DFT results

According to r2SCAN+rVV10, a single V adatom on monolayer WSe2 has a nearest-neighbor Se distance at the lowest-energy site of 2.44 Å, a perpendicular height over the clean surface's highest atom, in the most favorable site of 1.43 Å, a net Bader charge at the lowest-energy adsorption site of 0.83 e and a size of the adatom's Hirshfeld spin moment at its lowest-energy binding site of 3.42 μ_B.